Calculated properties

Q: What does LDA give for ScGa2AlN4 (Pm)?
A: The average Sc-site bond length (4 nearest neighbors) is 2.043 Å.

Task: estimate the PBE result for ScAl3N4 (#8).
Answer: average Sc-site bond length (4 nearest neighbors) 2.053 Å